DFT results

Crystal & Symmetry & System & Theory & Result \\
\hline
RbK2BiI6 & R3 & Pb substituting for Bi, 1 in 4 & LDA & net μ$_{spin}$ per cell 0.993 Bohr magnetons; maximum spin magnetic moment on a single atom 0.131 Bohr magnetons \\
Pd$_2$Zn$_3$Al$_2$(001) surface & #12 & 12.6 Å thick film & vdW-DF-cx & theoretical E$_{gap}$ 0.00 eV \\